First-principles data

| compound | symmetry | method | E_form [eV/atom] |
|---|---|---|---|
| rhombohedral Ru3Co2Al5 | R-3m, rhombohedral | PET-OMat-S (machine-learned potential) | -0.63 |